1. gaseous Ti(SiH3)(OMe)3⁻, doublet, anion of: trimethoxo(silyl)titanium: ωB97X-D3(BJ) lowest Hirshfeld spin density on a single methoxy group 0.01, highest Hirshfeld spin population on any one OMe ligand 0.05
2. gas-phase reaction TaCl4(OEt) → TaHCl4 + MeCHO: CCSD(T)//PBE0-D3(BJ) (remark: not checked against measurements; the saddle lies below the separated products) ΔH‡ (298 K), one step 186.2 kJ/mol
3. Al(dmap)(CH3) adsorbed on Al-terminated θ-CuAl2(001) precovered with 10.9 O per nm², 1.83 nm² cell, dmap: 1-dimethylamino-2-propoxide: optB88-vdW//rev-vdW-DF2 (remark: the same calculation in rev-vdW-DF2 missed its lab check on clean surfaces; the surface itself rearranges; the layer rearranges into a lower form than its reference) formation energy E_f with respect to solid aluminum and gaseous CH4, H2O, NH3 and H2 0.74 eV
4. zinc-blende SiGe in F-43m, interstitial Si, an ordered alloy, charge +1, spin 1/2, about C1 symmetry, nucleus: Si with 4 Ge at 2.38 to 2.40 Å, 3.47 Å from the atom with the most spin: HSE06 (remark: this charge is never the stable one; sensitive to the k-mesh) net unpaired spin inside the atomic Voronoi polyhedron 0.018 electrons, s-orbital spin population in the atom's PAW sphere 0.002 electrons, d contribution to the site's PAW-sphere spin magnetisation 0.002 electrons
5. clean Si(111)-2×2 with adatoms, reaction PH3(g) → PH2* + H* (dissociative adsorption; PH2 goes to the Si rest atom and H to the Si adatom) at an adatom and the nearest rest atom (bare Si and bare Si), 1.54 nm² cell: transition-state theory on r2SCAN+rVV10 (remark: this method missed its lab check on barriers; the path was followed in a higher electronic state; the surface has already gained unpaired spins) log10 k (s⁻¹) for barrier crossing from the adsorbed state, 400 °C 10.5, log10 k (s⁻¹) for barrier crossing from the adsorbed state, 600 °C 10.8, log10 k (s⁻¹) for barrier crossing from the adsorbed state, 800 °C 11.0, log10 k (s⁻¹) for barrier crossing from the adsorbed state, 1000 °C 11.1
6. first transition state in the aqueous cleavage of the Si-O bond of Si(C3H7)(OH)2-OSiH3 (a cluster model of a low-k film or a silane's monolayer) by acid hydrolysis with H3O⁺, 3 further explicit waters, etchant at 1 mol/L, associative path; at this point: Si-O forms and 2 H transfers: ωB97M-V/SMD//B3LYP-D4 Wiberg bond order (WBO) of the silicon–oxygen bond to the leaving group 0.46, partial charge on the central Si from IAO population analysis 1.78 e, net atomic charge of the leaving O from IAO population analysis -0.87 e, WBI of the forming Si–O bond 0.33
7. Si–Si hydrolysis of Si(SiH3)2(OH)-SiH3 (silicon cluster model, aqueous, H3PO4-assisted), 3 further explicit waters, etchant at 1 mol/L, direct path with no adduct: PBE0-D3(BJ)/SMD//B3LYP-D4 (remark: this method missed its lab check; the change with temperature is unreliable) per-bond log10 TST rate (rate in s⁻¹) for 1 M etchant at T = 80 °C -6.6, per-bond log10 TST rate (rate in s⁻¹) for 1 M etchant at T = 160 °C -5.0
8. aqueous half-reaction [WO(OH)2(H2O)3]²⁺ + H⁺ + e⁻ ⇌ [WO(OH)(H2O)4]²⁺: r2SCAN-D4/SMD//B3LYP-D4 with no outer waters (remark: the same calculation in ωB97M-V/SMD missed its lab check; the method's mean absolute error on like measurements is 0.26 V) standard reduction potential vs. SHE -0.27 V
9. Σ11 (113)[1-10] symmetric tilt grain boundary of CaF2-structured CoSi2 with substitutional Mn on Si sites, 2.13 solute atoms per nm²: LDA moment on the Mn solute atom 3.09 Bohr magnetons
10. Ba5Ga5Sn in P-6m2, r2SCAN structure: r²SCAN resistivity–mean free path product for transport along a, constant-λ approximation 35.9 ×10⁻¹⁶ Ω m², (ρ₀λ)_c, constant mean free path 43.9 ×10⁻¹⁶ Ω m², ρλ (constant λ, from direction-averaged σ) 38.2 ×10⁻¹⁶ Ω m²
11. AlN in P63mc, #186, wurtzite structure, in shear on (11-22) along [11-2-3], other stresses relaxed: RPBE shear component of the Cauchy stress at an imposed shear strain of 1.4% 1.76 GPa, shear component of the Cauchy stress at an imposed shear strain of 3.5% 4.32 GPa, shear component of the Cauchy stress at an imposed shear strain of 7% 8.24 GPa, shear component of the Cauchy stress at an imposed shear strain of 10.5% 11.3 GPa, shear component of the Cauchy stress at an imposed shear strain of 12.2% 12.4 GPa, shear component of the Cauchy stress at an imposed shear strain of 14% 13.0 GPa
12. melt-quenched amorphous InGaZnO4 (quench rate 3 K/ps), Ga atom (bonded to 4 O; 3.10 Å from the defect) at an O vacancy (charge 0; the missing O was bonded to 1 In, 1 Ga and 1 Zn; nearest metals In at 1.7 Å, Zn at 2.0 Å, Ga at 2.1 Å, Zn at 2.8 Å and Ga at 3.1 Å): r²SCAN (remark: such values missed their lab check; a learned potential made the glass; it may ionize in a larger cell) C_Q(⁷¹Ga) 32.1 MHz, electric-field-gradient (EFG) asymmetry η 0.72